We ran r2SCAN ΔSCF on r2SCAN+rVV10 geometries on a surface Ru atom (bonded to O and 9 Ru, and to Se of the adsorbate; 1.1 Å below the adsorbate-free surface's top heavy atom; one of 2 alike) beside reacted H2Se (split into HSe (on Ru) and H (on Ru)) on Ru(0001) with one hcp-bound O atom per four top-layer Ru atoms (2×2 periodicity) (surface coverage 0.99 nm⁻²) (remark: its lab check passed, but had no case like this; other products may be lower) and found that its ruthenium 3d5/2 electron binding energy below the Fermi level after calibration against a single experimental peak is 280.02 eV, its ruthenium 3d5/2 core-electron binding energy shift (ΔCEBE) from the same level in the substrate is 0.03 eV, its Ru 3d5/2 CLS in the initial-state approximation, relative to the substrate peak is 0.11 eV and its Ru 3d5/2 XPS shift due to final-state effects, measured from the substrate's own peak is -0.08 eV.